the reaction Ti(CH3)Cl3* → Ti(CH2)Cl3* + H* on Al-terminated Al3Ti(110) precovered with 5.7 C2H5 per nm² (1.4 nm² cell) was studied in rev-vdW-DF2 (remark: the layer rearranges into a higher form than its reference, and a lower one may exist; a lower path may have been missed), where its TS C···H distance (bond cleavage) equals 1.67 Å, its magnitude of the imaginary frequency at the transition state in the rigid-slab approximation equals 1208 cm⁻¹ and its ΔZPE‡ (forward) equals -0.19 eV.